Simulation summary

amorphous SiO2 with 4.1 OH/nm², reaction O-H* + Hf(MeCp)2Me2 → O-Hf(MeCp)2Me* + CH4 (Hf(MeCp)2Me2 = dimethylbis(methylcyclopentadienyl)hafnium) at a full inhibitor layer of bis(dimethylamino)dimethylsilane (bound by SiMe2(NMe2)2 + H* → SiC4H12N* + C2H7N; 2.1 per nm²), less one molecule per cell,, 1.45 nm² cell / rev-vdW-DF2//r2SCAN+rVV10 (remark: not checked against measurements; one patch of a glass that a learned potential made; the reference layer relaxed to a lower form; the slab has a lower form) / ETS relative to the separated reactants 0.10 eV / barrier height measured from the adsorbed state 0.90 eV / ΔETS, inhibited minus uninhibited surface, each at its best site 0.55 eV / ΔEr for forming the adsorbed products from the non-interacting reactants -1.83 eV / ΔE_rxn (separated reactants → separated products) -1.95 eV